DFT results

Within MEAM (force field), the (100) surface of V3Co7 (C2/m) (18.6 Å film) is found to have a surface energy of 2.3 J/m2.